At the LAK on r2SCAN geometries level, an In atom (neighbours O at 2.14, 2.18, 2.19, 2.23, 2.24 and 2.35 Å; nearest metal Ga at 2.96 Å; 4.55 Å from the defect) at interstitial H (charge 0; as H on metal; nearest metals Zn at 1.8 Å, Zn at 1.9 Å, In at 2.5 Å, Ga at 2.8 Å and Zn at 3.4 Å) in amorphous InGaZnO4 (cooled at 3 K/ps) (remark: a learned potential made the glass; the structure isn't a minimum in HSE06; this form is never the stable one in HSE06) shows a site-projected s spin magnetisation (PAW sphere) of -0.001 electrons, a p contribution to the atom's net spin in its projector augmented-wave (PAW) sphere of 0.000 electrons and a d-orbital spin population in the atom's PAW sphere of 0.001 electrons.